First-principles data

| formula | case | method | remark | result |
|---|---|---|---|---|
| SiH3Br* → SiH2Br* + H* on the Sc/Si-terminated ScSi(010) surface (lattice constants c < a < b) | - | optB88-vdW//rev-vdW-DF2 | not checked against measurements; a bond is so stretched that an adsorbate may be little more than its pieces | reaction energy (each species adsorbed separately) -0.68 eV |
| breakdown of CH3OH already adsorbed on Hf/N-terminated HfN(100) into CH3* and OH* | - | rev-vdW-DF2 | not checked against measurements | reaction energy (each species adsorbed separately) -2.03 eV |
| elementary step Rh(CO)2* → Rh(CO)* + CO* over the Al/Rh termination of RhAl(110) after deposition of 11.9 Al atoms per nm² | supercell area of 1.01 nm² | r2SCAN+rVV10//rev-vdW-DF2 | this method puts whole depositions too far uphill; the surface itself rearranges | reaction energy (each species adsorbed separately) -0.69 eV |
| the reaction CH2CHC* → CHCHC* + H* on Si-terminated Mo5Si3(110) | - | optB88-vdW//rev-vdW-DF2 | not checked against measurements | reaction energy (each species adsorbed separately) 0.23 eV |
| bond scission in adsorbed SiClF3 yielding SiF3* + Cl* on the Ni/Si termination of NiSi(010) (Miller indices for b < a < c) | - | RPBE//rev-vdW-DF2 | not checked against measurements | reaction energy (each species adsorbed separately) -0.67 eV |
| surface decomposition of CH3CH2CH3* to CH3CH2CH2* + H* on the Al termination of Ni2Al3(10-11) | - | optB88-vdW//rev-vdW-DF2 | not checked against measurements | reaction energy (each species adsorbed separately) -0.48 eV |
| (111)-oriented germanium in which every top surface atom carries one H atom | etch step H(g) → H (on the site's neighbour Ge), with the surface's Ge-Ge parted (the first reaction of H• near the Ge-Ge back bond of (*Ge)3GeH), cell area 1.25 nm² | r2SCAN+rVV10 | not checked against measurements | reaction energy (from the separated reactants to the product) -0.74 eV |
| the reaction (Cp)* → cyclo[CCHCHCHCH]* + H* on Si-terminated NiSi2(111) precovered with 5.2 CH3 per nm² | 1.15 nm² cell | RPBE//rev-vdW-DF2 | not checked against measurements | reaction energy (each species adsorbed separately) 0.27 eV |